First-principles data

gas-phase reaction S(OtBu)2 → S(OtBu) + OtBu | PBE0-D3(BJ) | interatomic distance from sulfur to the oxygen atom of the leaving ligand in the reactant 1.627 Å | total Wiberg-Mayer bond order to the dissociating ligand 0.91 | reciprocal of the compliance constant of the bond that breaks 398 N/m | q_Bader(LG), reactant (LG = leaving group) -0.57 e | unrelaxed electronic dissociation energy 277 kJ/mol